compound  symmetry  system  method  remark  V/N [Å³ per atom]
Ru2Ag  P-6m2  -  PBEsol  -  14.4
Zn$_2$Ni$_3$Ti  P4/mmm, no. 123  -  PBEsol  -  12.0
ZnNiPdCa$_2$  Imm2, no. 44  P = 20 GPa  PBEsol  -  16.1
In$_2$BiSbTe$_6$  Pm, no. 6  (001)-plane biaxial strain: +3%  r²SCAN+D3(BJ)  -  33.4
CaZn2SiGe  Cmcm  -  PBEsol  doubtful: it relaxed to a cell whose proportions differ from the given one's by over 8%  18.2
LaH2Br  R-3m  at 4.5 GPa  r²SCAN+D3(BJ)-ATM  -  16.9
TiSi$_2$C$_3$  I$\bar{4}$m2, no. 119  uniaxial [001] strain of -0.75%  LDA  -  11.0
GaAuZr  F$\bar{4}$3m, no. 216  -  PBEsol  -  20.1
Mn5Fe3N2  I4/mmm  -  MACE-MPA-0 (machine-learned potential)  -  10.4
FrTl2NbSeS3  Cm  -  r²SCAN  -  34.0
RhCdIn  Imma  -  r²SCAN+rVV10  -  20.6
Pd$_4$S  P$\bar{4}$2$_1$c, no. 114  uniaxial [100] strain of +2.4%  PBEsol  -  14.5